DFT results

CH₂C adsorbed on RhAl(110) exposing both Al and Rh atoms by rev-vdW-DF2 -> shortest C–Al bond length between adsorbate and surface 1.96 angstrom, shortest C–Rh bond length between adsorbate and surface 2.08 angstrom, intramolecular C–C bond length of the adsorbed species 1.39 angstrom, r(C–H) within the adsorbate 1.10 angstrom
a free-standing (100) film of 8 cation layers cut from tetragonal (P42/nmc) HfO2, indexed on a 3.6 × 3.6 × 5.2 Å cell, at -1.5% biaxial strain, bare by r²SCAN+rVV10 (remark: not checked against measurements; the film left that phase as it relaxed, and what it became depends on the search; the k-mesh can miss a band edge) -> ionisation energy (mean of both faces) 5.83 eV, electron affinity referenced to the mean vacuum level of the two surfaces 1.70 eV, calculated E_gap (counting any surface states) 4.1 eV